Simulation summary

Q: What does r2SCAN+rVV10 shifted to the HSE06 gap give for CaSc₂I₆ in P1̄?
A: The refractive index at long wavelengths is 2.54, the electronic permittivity is 6.47, the refractive index at 589 nm is 2.47, the birefringence at long wavelengths is 0.755, the birefringence at 589 nm is 0.847 and the onset of direct absorption at 1 per μm is 1.01 eV.

Q: What does r2SCAN+rVV10 shifted to the HSE06 gap give for Rb2SeI2Br4 in I4/m?
A: The refractive index at long wavelengths is 2.45, the electronic permittivity is 6.01, the refractive index at 589 nm is 3.01, the birefringence at long wavelengths is 0.329, the birefringence at 589 nm is 0.853 and the onset of direct absorption at 1 per μm is 2.22 eV.

Task: estimate the r2SCAN+U shifted to the HSE06 gap result for La2NiGaO6 in C2/m.
Answer: refractive index at long wavelengths 2.42, electronic permittivity 5.85, refractive index at 589 nm 3.02, birefringence at long wavelengths 0.306, birefringence at 589 nm 0.476 and onset of direct absorption at 1 per μm 2.14 eV

Q: What does r2SCAN+rVV10 shifted to the HSE06 gap give for CsSrHoCl₆ in P312?
A: The refractive index at long wavelengths is 1.60, the electronic permittivity is 2.55, the refractive index at 589 nm is 1.62, the birefringence at long wavelengths is 0.009, the birefringence at 589 nm is 0.009 and the Abbe number is 45.

Task: estimate the r2SCAN shifted to the HSE06 gap result for Rb₂PbGeO₄ in Pmmn.
Answer: refractive index at long wavelengths 1.85, electronic permittivity 3.41, refractive index at 589 nm 1.90, birefringence at long wavelengths 0.051, birefringence at 589 nm 0.062 and Abbe number 24

Task: estimate the r2SCAN+rVV10 shifted to the HSE06 gap result for C18H38FeN14Ni in P-1.
Answer: refractive index at long wavelengths 1.66, electronic permittivity 2.77, refractive index at 589 nm 1.68, birefringence at long wavelengths 0.014, birefringence at 589 nm 0.015 and Abbe number 54

Task: estimate the r2SCAN+U shifted to the HSE06 gap result for Ca₂AlMoO₅ in Cc.
Answer: refractive index at long wavelengths 1.97, electronic permittivity 3.88, refractive index at 589 nm 2.03, birefringence at long wavelengths 0.080, birefringence at 589 nm 0.102 and onset of direct absorption at 1 per μm 3.33 eV

Task: estimate the r2SCAN+rVV10 shifted to the HSE06 gap result for AuAsSe in P2₁/c.
Answer: refractive index at long wavelengths 4.02, electronic permittivity 16.2, refractive index at 589 nm 4.52, birefringence at long wavelengths 1.209, birefringence at 589 nm 2.010 and onset of direct absorption at 1 per μm 1.06 eV

Task: estimate the r2SCAN+rVV10 shifted to the HSE06 gap result for AuAl₅Te₈ in P4̄2m.
Answer: refractive index at long wavelengths 2.84, electronic permittivity 8.08, refractive index at 589 nm 3.23, birefringence at long wavelengths 0.059, birefringence at 589 nm 0.133 and onset of direct absorption at 1 per μm 1.81 eV

Task: estimate the r2SCAN+rVV10 shifted to the HSE06 gap result for BiNpCl6 in R-3.
Answer: refractive index at long wavelengths 2.00, electronic permittivity 3.99, refractive index at 589 nm 2.09, birefringence at long wavelengths 0.045, birefringence at 589 nm 0.068 and Abbe number 12

Task: estimate the r2SCAN shifted to the HSE06 gap result for Li₄CuTeO₆ in C2.
Answer: refractive index at long wavelengths 1.79, electronic permittivity 3.21, refractive index at 589 nm 1.81, birefringence at long wavelengths 0.090, birefringence at 589 nm 0.102 and Abbe number 45

Task: estimate the r2SCAN shifted to the HSE06 gap result for Cs₂RbK(TeO₃)₂ in P3̄m1.
Answer: refractive index at long wavelengths 1.73, electronic permittivity 2.99, refractive index at 589 nm 1.76, birefringence at long wavelengths 0.079, birefringence at 589 nm 0.090 and Abbe number 30